Simulation summary

PBEsol predicts that CuMg4Se5 (No. 139) has a formation enthalpy of -0.98 eV/atom.
EAM (force field) gives PdPtFe6 (No. 123) a lowest ω_opt(Γ) (< 0 if imaginary) of 98.51 cm^-1.
PBE predicts that AuRbC2N2 (No. 148) has a crystallographic density Dx of 3.394 g cm⁻³, a mean NN distance of 1.622 Å, a lattice parameter along the a axis of 8.015 Å, a unit-cell parameter c of 26.47 Å and an avg. NN distance at the Rb site (6 neighbors) of 3.077 Å.
PBE gives Co8SiGe3 (P-6m2) a formation enthalpy of -0.16 eV/atom.
PET-OMAD-S (machine-learned potential) predicts that ordered Zr0.2Ti0.8N (No. 71) has a formation enthalpy of -1.93 eV/atom.
PBE gives GaLaSe3 (No. 221) a formation enthalpy of -0.89 eV/atom.
PBEsol gives CoRh (No. 156) ((0001) in-plane biaxial strain of -2.4%) a volume per atom of 11.7 Å³/atom.
r²SCAN predicts that VTaO5 (No. 11) (uniaxial strain ε = -2% along [100]) (remark: doubtful) has an electron effective mass of 4.00 m_e.